Q: What does r2SCAN+U give for α′-NaV2O5?
A: The maximum on-site magnetic moment is 0.39 μ_B, the saturation magnetisation μ_0M_s is 0.00 T and the energy of the lowest non-ferromagnetic order relative to the ferromagnetic state is -8 meV per magnetic atom.